Task: estimate the DFT (PBEsol) result for trigonal BaTiTa2O8 (P-3m1, trigonal).
Answer: mean atomic volume 16.7 Å3/atom

Q: What does rev-vdW-DF2 give for rhombohedral Ti2GaN (R-3m, rhombohedral) (under 20 GPa pressure)?
A: The mean atomic volume is 11.8 Å3/atom.

Task: estimate the DFT (r2SCAN) result for tetragonal MgCaRh2Ge2 (P4mm, tetragonal).
Answer: mean atomic volume 18.8 Å3/atom

Q: What does PET-OMat-S (machine-learned potential) give for Sr2FeO2F2 (I4/mmm)?
A: The mean atomic volume is 15.4 Å3/atom.

Task: estimate the DFT (PBEsol) result for InGaN2 (P-4m2).
Answer: mean atomic volume 13.3 Å3/atom

Q: What does HSEsol give for orthorhombic CaZr2TeO8 (Cmmm, orthorhombic)?
A: The mean atomic volume is 12.5 Å3/atom.

Q: What does DFT (r2SCAN) give for CaTl2Te4 (Cccm)?
A: The mean atomic volume is 35.4 Å3/atom.

Q: What does MACE-MPA-0+D3(BJ) (machine-learned potential) give for monoclinic BaSr2La3N3O3 (Cm, monoclinic)?
A: The mean atomic volume is 18.4 Å3/atom.